{"compound": "β-Si3N4(0001) with 6.0 NH2 and 6.0 NH per nm²", "system": "reaction N-H* + SiMe3Cl → N-SiMe3* + HCl (first ligand exchange), 1.50 nm² cell", "method": "r²SCAN+rVV10", "remark": "not checked against measurements", "E_ads of the unreacted molecule (negative = bound) [eV]": -0.44, "reaction energy from separated reactants to separated products [eV]": 0.34, "reaction energy ΔE, separated reactants → adsorbed products (before desorption) [eV]": 0.20, "desorption energy of the volatile product [eV]": 0.13}
{"compound": "α-cristobalite SiO2(101) with 4.9 single silanols per nm²", "system": "reaction O-H* + SiH2I2 → O-SiHI2* + H2 (first ligand exchange), 1.63 nm² cell", "method": "HSE06-D3(BJ)//r²SCAN+rVV10 with a CCSD(T) cluster correction", "remark": "not checked against measurements", "binding energy of the reactant to the surface (negative if bound) [eV]": -0.71, "reaction energy from separated reactants to separated products [eV]": -1.40, "ΔE (separated reactants → adsorbed products, before desorption) [eV]": -1.47, "energy of desorption of the volatile reaction product [eV]": 0.06}
{"compound": "Si(111), with one H on each top Si atom", "system": "etch step (*Si)3Si• + CH3F(g) → (*Si)3SiF + CH3(g) (the dangling bond taking F from CH3F), 1.15 nm² cell", "method": "HSE06-D3(BJ)//r²SCAN+rVV10", "remark": "not checked against measurements", "adsorption energy ΔE_ads of the unreacted species (more negative = more strongly bound) [eV]": -0.14, "reaction energy from separated reactants to separated products [eV]": -0.79, "energy of the adsorbed products relative to the separated reactants [eV]": -0.92, "E_des of the gaseous product [eV]": 0.13}
{"compound": "Ge(110):H (1 H per top Ge)", "system": "etch step (*Ge)(*GeH)2GeH + HF(g) → (*Ge)(*GeH)2GeF + H2(g) (HF replacing H), supercell cross-section 1.36 nm²", "method": "HSE06-D3(BJ)//r²SCAN+rVV10 with a ωB97M-V cluster correction", "remark": "not checked against measurements", "adsorption energy ΔE_ads of the unreacted species (more negative = more strongly bound) [eV]": -0.11, "reaction energy from separated reactants to separated products [eV]": -0.32, "energy of the adsorbed products relative to the separated reactants [eV]": -0.38, "E_des of the gaseous product [eV]": 0.06}